compound & space group & case & method & remark & result \\
\hline
rhombohedral In$_{2}$Ga$_{2}$BAs$_{5}$ & R3m & - & v2-sregTM & - & average DOS within approximately ±0.2 eV of the Fermi level 0.033 states/eV per atom \\
Cd3O2S & Cc & (010) surface, 5.7 Å film & HSEsol & - & electron affinity (EA) 4.31 eV \\
cubic Cr$_{2}$CoGe & F$\bar{4}$3m & - & LDA (VWN) & doubtful & net magnetic moment μ 0.27 μB per atom \\
MgTiAu$_{4}$ & - & (010) thin film, t$_{film}$ ≈ 9 Å, surface ∥ parent {001}_tet & r2SCAN & - & WF 4.98 eV \\
monoclinic TcPdO$_{4}$ & P2$_{1}$/c & - & r2SCAN & - & mean nearest-neighbour (NN) distance of palladium for a coordination number of 6 2.068 angstrom \\
monoclinic SrZn$_{4}$O$_{5}$ & C2/m & - & r2SCAN & doubtful & reciprocal of the direction-averaged inverse hole effective mass 0.909 m_0 \\
orthorhombic MnFe$_{7}$ & Cmmm & - & MEAM (force field) & without LO-TO splitting & maximum zone-center phonon frequency (no LO-TO splitting) 273 cm-1 \\
rhombohedral KScSe$_{2}$ & R3m & (11$\bar{2}$0)-oriented surface, 13.8 Å thick & r2SCAN & - & electron affinity (EA) 2.73 eV \\